Q: What does PET-OMat-S (machine-learned potential) give for CoPdGe2 (Pmn21)?
A: The bulk elastic modulus is 138 GPa.